Calculations on Ti2Co2In (space group Cmmm, #65) with r²SCAN yield an electrons per atom (filled shells, Ti 3d) of 2.9, a band centre from the Fermi level (filled shells, Ti 3d) of -2.02 eV, an electrons per atom (filled shells, Co 3d) of 7.9, a band centre from the Fermi level (filled shells, Co 3d) of -2.05 eV, an electrons per atom (filled shells, In 5s) of 1.2 and a band centre from the Fermi level (filled shells, In 5s) of -5.94 eV.